| compound | symmetry | case | method | remark | result |
|---|---|---|---|---|---|
| Rh₂WO₆ | P4₂/mnm, #136 | Ga interstitial (Gaᵢ) | r²SCAN | - | binding energy of one added Ga atom -1.18 eV; volume that one added Ga atom takes up 15.9 Å³; change of the cell's net moment with one Ga atom added 2.62 μB |
| o-Ni₄B₃ | - | Ga interstitial (Gaᵢ) | r²SCAN | with one B atom pushed out of its site, with the framework broken | binding energy of one added Ga atom -2.31 eV |
| Hf₂Ti₃N₄ | P3̄m1, #164 | Ga interstitial (Gaᵢ) | r²SCAN | - | binding energy of one added Ga atom -2.25 eV; volume that one added Ga atom takes up 15.8 Å³; change of the cell's net moment with one Ga atom added 0.00 μB |
| Sc8C3N | R-3m | interstitial Ga | r²SCAN | - | binding energy of one added Ga atom -0.88 eV; volume that one added Ga atom takes up 21.8 Å³; change of the cell's net moment with one Ga atom added 0.00 μB |
| ordered Hf₀.₅Ti₂.₅C₂ | C2/m, #12 | Ga interstitial (Gaᵢ) | r²SCAN | - | binding energy of one added Ga atom -1.47 eV; volume that one added Ga atom takes up 16.5 Å³; change of the cell's net moment with one Ga atom added 0.00 μB |
| RuO₃ (ruthenium trioxide) | P6₃22, #182 | Ga interstitial (Gaᵢ) | r²SCAN | - | binding energy of one added Ga atom 5.85 eV; volume that one added Ga atom takes up 9.0 Å³; change of the cell's net moment with one Ga atom added 0.03 μB |
| YZr3N4 | Pm-3m | interstitial Ga | r²SCAN | with one N atom pushed out of its site, with the framework broken | binding energy of one added Ga atom -6.15 eV |
| Zr₃O | R3̄c, #167 | Ga interstitial (Gaᵢ) | r²SCAN | - | binding energy of one added Ga atom -2.15 eV; volume that one added Ga atom takes up 19.9 Å³; change of the cell's net moment with one Ga atom added 0.00 μB |
| SrLaNi8B2 | P6/mmm | interstitial Ga | r²SCAN | with one Ni atom pushed out of its site, with the framework broken | binding energy of one added Ga atom -0.32 eV |
| Zr₂Ti₂GaC₃ | P6₃/mmc, #194 | native Ga interstitial (Gaᵢ) | r²SCAN | - | binding energy of one added Ga atom 0.27 eV; volume that one added Ga atom takes up 9.5 Å³; change of the cell's net moment with one Ga atom added 0.00 μB |
| Zr₃NbC₄ | R3̄m, #166 | Ga interstitial (Gaᵢ) | r²SCAN | with one C atom pushed out of its site, with the framework broken | binding energy of one added Ga atom -4.97 eV |
| InIr₂O₆ | P2₁/m, #11 | Ga interstitial (Gaᵢ) | r²SCAN | may include the filling of a band | binding energy of one added Ga atom 1.61 eV |